compound	symmetry	theory	remark	formation energy per atom [eV atom⁻¹]
Ti3W3Al2	#155	rev-vdW-DF2	doubtful: it includes the strain energy of another functional's geometry	-0.12